First-principles data

strained cells' stresses (r2SCAN+rVV10) predicts that NbHS₂ [R3m] has a longitudinal modulus, as AMSET was given it of 108 GPa.
strained cells' stresses (r2SCAN+rVV10) predicts that rock-salt AgCl [Fm-3m] (temperature: 300, carriers: holes, doping: 19) has a longitudinal modulus, as AMSET was given it of 67 GPa.
strained cells' stresses (r2SCAN+rVV10) predicts that Na₂AuBi [Cmcm] (temperature: 600, carriers: electrons, doping: 19) has a longitudinal modulus, as AMSET was given it of 47 GPa.
strained cells' stresses (r2SCAN) gives SrAlSiH [P3m1] a longitudinal modulus, as AMSET was given it of 115 GPa.